First-principles data

Task: estimate the LDA result for orthorhombic GeBi2SeTe3 (Imm2).
Answer: formation energy -0.09 eV per atom

Q: What does PET-OMat-S (machine-learned potential) give for trigonal Cd2Bi2Se5 (P-3m1) (remark: doubtful: it includes the strain energy of another functional's geometry)?
A: The formation energy is -0.42 eV per atom.

Q: What does r2SCAN+rVV10 give for ScGe2SbTe5 (P3m1)?
A: The formation energy is -0.44 eV per atom.

Q: What does MS2 give for hexagonal K5CuSe3 (P-62m) (remark: doubtful: it includes the strain energy of another functional's geometry)?
A: The formation energy is -0.88 eV per atom.

Task: estimate the PBEsol result for trigonal Sn3Zn2CdS3Se3 (P31m).
Answer: formation energy -0.40 eV per atom

Task: estimate the PBE result for trigonal Ga2Al4PAs5 (P3m1).
Answer: formation energy -0.47 eV per atom

Task: estimate the LDA result for triclinic ordered In0.2Ga0.6Al0.2N (P1) (P1 atomic arrangement with 60% mixed pairs) (remark: doubtful: it includes the strain energy of another functional's geometry).
Answer: formation energy -0.96 eV per atom

Q: What does PET-OMAD-S (machine-learned potential) give for trigonal CdSnSeTe (P3m1)?
A: The formation energy is -0.29 eV per atom.